DFT results

| formula | space group | case | functional | volume [Å³/atom] |
|---|---|---|---|---|
| PdAg7 | Pmm2 | - | GFN1-xTB (tight binding) | 18.5 |
| monoclinic Cd2Zn4S3Te3 | Cm | (001) in-plane biaxial strain of +1% | MACE-MPA-0 (machine-learned potential) | 26.9 |
| HfSi2N4 | P21/m | - | GFN1-xTB (tight binding) | 12.8 |
| RuCS | Pmn21 | -2.4% biaxial strain in the (100) plane | DFT-PBE | 11.5 |
| trigonal ordered LiCl0.5Br0.5 | P3m1 | (0001) in-plane biaxial strain of +2% | PET-MAD-S 1.6 (machine-learned potential) | 23.2 |
| D023 HfAl3 | I4/mmm | - | revTPSS | 16.8 |
| tetragonal ordered Mg0.5Zn0.5O | P4/mmm | - | MACE-MPA-0 (machine-learned potential) | 10.9 |
| monoclinic RuPtCu2Al8 | C2 | (001) in-plane biaxial strain of +1% | DFT-PBE | 15.6 |